First-principles data

r2SCAN molecular dynamics gives one impact of a neutral 50 eV Ar atom on chlorine-terminated silicon (100) in the 2×1 reconstruction (one Cl at each end of every dimer) (incident at 55° from the normal, on a line that passes 0.91 Å from Cl 1.9 Å above the top and 1.65 Å from Si 1.2 Å below the top, slab at 0 K, depths below the host's highest atom, negative above it) (remark: one trajectory, not a mean) a kinetic energy of the projectile (at 344.4 fs) of 3.07 eV.